Computed values

Q: What does transition-state theory with Eckart tunneling on PBE0-D3(BJ)//ωB97X-D3(BJ) give for the gas-phase ligand-exchange reaction SnCl2 + SiH(CH3)3 → SnHCl + SiCl(CH3)3 (remark: not checked against measurements)?
A: The log₁₀[k_∞(100 °C)/(cm³ molec⁻¹ s⁻¹)] is -22.4, the log₁₀[k_∞(200 °C)/(cm³ molec⁻¹ s⁻¹)] is -20.8, the log₁₀[k_∞(300 °C)/(cm³ molec⁻¹ s⁻¹)] is -19.7 and the log₁₀[k_∞(400 °C)/(cm³ molec⁻¹ s⁻¹)] is -19.0.

Q: What does HSE06 hybrid DFT give for F on O's site next to interstitial H in HfO2 in Pca21 (charge -1, spin 1/2, on the O site with 3 Hf at a mean 2.10 Å, about C1 symmetry, nucleus: Hf with 7 O at 2.03 to 2.26 Å, 5.88 Å from the atom with the most spin) (remark: hardly checked against measurements for such a metal; this charge is never the stable one; the electron may be partly the host's own; the orbital term is left out, and may be large; the isotropic part lacks core polarization)?
A: The ¹⁷⁷Hf principal hyperfine coupling constant (smallest in magnitude) is 22.5 MHz, the principal component of A(¹⁷⁷Hf) with the second-largest magnitude is 23.2 MHz and the largest-magnitude principal value of the ¹⁷⁷Hf hyperfine tensor is 24.2 MHz.

Task: estimate the r2SCAN meta-GGA result for PtAl2 (platinum dialuminide) in Fm-3m, #225 (fluorite lattice, stretched by the same strain in all directions in the (110) plane, thickness free to change) (remark: past the first instability in r2SCAN).
Answer: separation r(Al–Al) of the neighboring atoms pulled apart most when biaxially strained by 4% 3.255 angstrom, separation r(Al–Al) of the neighboring atoms pulled apart most when biaxially strained by 4.5% 3.299 angstrom, separation r(Al–Al) of the neighboring atoms pulled apart most when biaxially strained by 5% 3.346 angstrom, separation r(Al–Al) of the neighboring atoms pulled apart most when biaxially strained by 5.5% 3.394 angstrom and separation r(Al–Al) of the neighboring atoms pulled apart most when biaxially strained by 6% 3.452 angstrom

Task: estimate the r2SCAN+rVV10 result for the reaction Al-O + H2 → Al-H + H-O of one molecule with one Al-O bond in amorphous-phase Al3O3N (at one 1.76 Å bond picked as typical, with the attacked Al bonded to 2 O and 2 N, and the leaving O to 3 Al at angles of 93° and 137° to the bond, in the product) (remark: a learned potential made the glass; other bonds change too; the attacked bond doesn't fully break).
Answer: Al–O distance (attacked atom to leaving atom) 1.94 angstrom, distance of the molecule's attacking hydrogen atom from the attacked aluminum atom 1.71 angstrom, distance between the molecule's attacking and transferred hydrogen atoms 2.30 angstrom and distance of the transferred hydrogen atom from the leaving oxygen atom 0.98 angstrom

Task: estimate the HISS + one-dimensional multiphonon theory with HSE06 coupling result for a Ga interstitial in GaP (gallium monophosphide) (total magnetic moment 0 μB for q = +1 and 1 μB for q = 0) (remark: one charge is never the lowest (negative U); one vibration describes it poorly; from an extrapolated curve; other routes probably dominate; such values missed their lab check badly, and real capture can be far faster).
Answer: electron capture cross section by direct multiphonon emission at 300 K for the defect in charge state +1 3.3e-17 cm²

Q: What does rev-vdW-DF2//r2SCAN+rVV10 give for the ligand transfer F* + BF2Cl → Cl* + BF3, which hands Cl to a top La atom (originally bonded to 9 F) on (0001) LaF3 (A = 1.33 nm² per surface cell) (remark: not checked against measurements)?
A: The E_ads before reaction (negative = bound) is -1.11 eV, the energy of reaction between the separated reactants and the separated products is -0.70 eV, the reaction energy with products still adsorbed, relative to the separated reactants is -1.03 eV and the desorption energy of the volatile product is 0.33 eV.

Task: estimate the HISS result for interstitial B in α-quartz SiO2 in P3221 (net spin 0 μB at charge +3 and 1 μB at charge +2) (remark: one charge is never the lowest (negative U); an unsure charge correction; the carrier changes its orbital on the way; one vibration describes it poorly; from an extrapolated curve; such barriers missed their lab check, and real ones can be far lower).
Answer: Marcus electron-capture barrier, q = +3 0.06 eV and Marcus barrier for hole capture in charge state +2 0.02 eV

Q: What does ωB97X-D3(BJ) give for the gas-phase ligand exchange InF3 + SiCl(CH3)3 → InClF2 + SiF(CH3)3?
A: The length of the reacting In–F bond in the first reactant is 1.92 angstrom, the In-F Mayer BO (reacting bond, reactant 1) is 0.91, the Hirshfeld charge q_In in reactant 1 is 0.99 e, the reacting Si-Cl bond distance in reactant 2 is 2.08 angstrom, the Mayer bond order (MBO) of the reactive Si–Cl bond in the second reactant is 1.09 and the q_Hirshfeld(Si) in reactant 2 is 0.39 e.

Q: What does r2SCAN+rVV10 give for one Si atom on free-standing graphene with a six-atom hole (one ring) whose 6 rim atoms each carry one F (remark: not checked against measurements)?
A: The further energy gain over its best ordinary site (at a site where it displaces an atom of the sheet, at coarser settings) is 6.87 eV.

Q: What does optB88-vdW//rev-vdW-DF2 give for Ta(NH3)Cp adsorbed on N-terminated ε-TaN(10-11) (remark: the same calculation in rev-vdW-DF2 missed its lab check)?
A: The formation energy relative to Ta(s), CH4(g), NH3(g) and H2(g) is 2.89 eV.

Task: estimate the transition-state theory on rev-vdW-DF2//r2SCAN+rVV10 result for the reaction PCl3(g) → PCl2* + Cl* (dissociative adsorption; PCl2 goes to the Si adatom and Cl to the Si rest atom) at an adatom and the nearest rest atom (bare Si and bare Si) on clean Si(111)-2×2 with adatoms (1.54 nm² cell) (remark: r2SCAN+rVV10 missed its lab check on barriers).
Answer: log10 of the rate constant in s⁻¹ from the adsorbed state at 800 °C 10.1 and log10 of the rate constant in s⁻¹ from the adsorbed state at 1000 °C 10.4

Q: What does r2SCAN-D4//ωB97X-D3(BJ) give for gaseous SbCl3(PMe3) (name: trichloro(trimethylphosphine)antimony) (remark: not checked against measurements)?
A: The vertical ionization energy is 8.63 eV, the adiabatic ionization potential (cation consists of loosely bound fragments) is 7.67 eV, the adiabatic electron affinity (EA_a) is 1.44 eV and the VDE (anion) is 2.44 eV.

Task: estimate the LAK on r2SCAN geometries result for a Ga atom (bonded to 4 O; 2.97 Å from the defect) at an O vacancy holding one H (charge +1; as H on metal; the missing O was bonded to 2 In and 1 Ga; nearest metals In at 2.1 Å, In at 2.3 Å, Ga at 2.7 Å, Zn at 3.0 Å and Ga at 3.2 Å) in a-InGaZnO (In:Ga:Zn = 2:1:3) (remark: such values missed their lab check; a learned potential made the glass; includes a lasting rearrangement of the glass).
Answer: ⁷¹Ga C_Q 10.5 MHz

Q: What does HSE06 ΔSCF on r2SCAN+rVV10 geometries give for an F atom (bonded to Mo, and to La of the surface; accepting 2 H bonds from O) of intact adsorbed MoF6 on hydroxyl-covered hexagonal La2O3(0001) bearing 10.0 OH groups per square nanometer (coverage = 0.83/nm2) (remark: its lab check passed, but had no case like this; one of several forms of this termination; the surface is metastable, as it has a lower form; a bond of the surface opens; a little less sure, as it converged slowly)?
A: The F 1s binding energy (referenced to the vacuum level of the adsorbate-free surface, calibrated to one measured line) is 688.34 eV.

Q: What does r2SCAN meta-GGA give for Ge diffusion by exchange with a vacancy in WSi2 (tungsten silicide) in I4/mmm, #139 (on the Si sublattice, in a pair with one Si vacancy) (remark: not checked against measurements; activation energies built on it missed their lab check)?
A: The activation energy for migration within the (001) plane is 0.81 eV, the upper limit on the migration energy for diffusion in all three dimensions is 1.52 eV and the maximum saddle-point energy of the dopant-moving jumps, with the lowest dopant–vacancy pair as zero is 0.57 eV.

Task: estimate the HSE06 on r2SCAN geometries result for an O atom (bonded to 1 In and 2 Ga; 3.70 Å from the defect) at an O vacancy (charge 0; the missing O was bonded to 3 In and 1 Ga; nearest metals In at 1.7 Å, Ga at 1.8 Å, In at 2.2 Å, In at 2.6 Å and Ga at 3.0 Å) in amorphous In-Ga oxide (In:Ga = 1:1) (remark: such values missed their lab check; a learned potential made the glass).
Answer: ¹⁷O NMR quadrupolar coupling parameter C_Q 3.85 MHz

Q: What does r2SCAN+rVV10 give for the reaction PH3(g) → PH2* + H* (dissociative adsorption; PH2 goes to the N atom and H to the In atom) at two bonded surface atoms (bare In and bare N) on clean (10-10) face of InN (lateral cell area of 1.61 nm²) (remark: not checked against measurements)?
A: The E_ads before reaction (negative = bound) is -1.21 eV and the overall reaction energy, from the separated reactants to the product is -2.23 eV.

Task: estimate the r2SCAN+rVV10//rev-vdW-DF2 result for the reaction Pt(CH3)3Cp(g) → Pt(s) + 9/2 C(s) + 7/2 CH4(g) (remark: this method missed its lab check, putting depositions too far uphill).
Answer: electronic reaction energy ΔE_r -5.05 eV, reaction free energy at 200 °C with each gas at 1 bar -6.37 eV, reaction free energy at 300 °C with each gas at 1 bar -6.62 eV and reaction free energy at 400 °C with each gas at 1 bar -6.85 eV

Task: estimate the HSE06 hybrid DFT result for Li incorporated on the Ga sublattice neighboring S incorporated on the N sublattice in GaN (gallium mononitride) (charge 0, spin 1/2, about Cs symmetry, nucleus: Ga with 4 N at 1.92 to 1.97 Å, 1.97 Å from the atom with the most spin).
Answer: C_Q(⁶⁹Ga) 19.7 MHz, electric field gradient asymmetry parameter 0.31, spin density integrated over the atom's Voronoi cell -0.002 electrons, net s-electron spin within the atom's projector augmented-wave sphere -0.005 electrons, site-projected net spin of p character (PAW sphere) -0.008 electrons and d contribution to the site's PAW-sphere spin magnetisation 0.011 electrons

Q: What does PBEsol on r2SCAN geometries give for an B atom occupying an Ta site in amorphous TaC (averaged over the different sites) (remark: not checked against measurements; a learned potential made the glass; some hops differ from the host atom's; sites were chosen for an easy hop of the host's atom)?
A: The dopant–vacancy pair binding energy, adjacent Ta vacancy, positive if attractive is -0.07 eV and the E_a(vacancy hop) − E_a(Ta self-hop), from barrier difference minus vacancy binding is -0.67 eV.

Q: What does r2SCAN meta-GGA give for V_O–F complex near the a-La2O3/a-SiO2 interface (within non-crystalline La2O3, 0.5 Å from interface no. 1) (remark: one site in one model; includes a wider rearrangement of the stack; the same calculation in HSE06 missed its lab check)?
A: The (+1/-1) charge transition level above the VBM of amorphous La2O3 is 2.73 eV.

Task: estimate the r2SCAN on HSE06 geometries result for Hf on Al's site next to Zr on Al's site in wurtzite AlN in P63mc (charge +1, spin 1/2, about C1 symmetry, nucleus: Zr with 4 N at 2.04 to 2.10 Å, part of the defect and with the most spin).
Answer: spin density integrated over the atom's Voronoi cell 0.309 electrons

Task: estimate the harmonic transition-state theory on RPBE//rev-vdW-DF2 result for H transfer from adsorbed (CH3)3CNH2 to the surface, leaving adsorbed CH3C(CH2)(CH3)NH2, on Rh(111) already bearing 1.9 MeCp ligands per square nanometer (lateral cell area: 1.57 nm²) (remark: may be too fast, as any rise to the separated fragments isn't counted; the reactant is unbound in this method, so this means little).
Answer: log10 of the rate constant of the forward reaction in s⁻¹ at 200 °C 1.1, log10 of the rate constant of the forward reaction in s⁻¹ at 300 °C 3.1 and log10 of the rate constant of the forward reaction in s⁻¹ at 400 °C 4.5

Task: estimate the r2SCAN on HSE06 geometries result for N incorporated on the O sublattice neighboring Y incorporated on the Hf sublattice in zircon-type hafnium(IV) silicate (charge q = 0, electron spin 1, symmetry ≈ Cs).
Answer: combined contribution of all hafnium atoms to the net spin magnetisation -0.02 electrons, combined contribution of all nitrogen atoms to the net spin magnetisation 1.63 electrons, combined contribution of all oxygen atoms to the net spin magnetisation 0.38 electrons, combined contribution of all silicon atoms to the net spin magnetisation -0.01 electrons and combined contribution of all yttrium atoms to the net spin magnetisation 0.01 electrons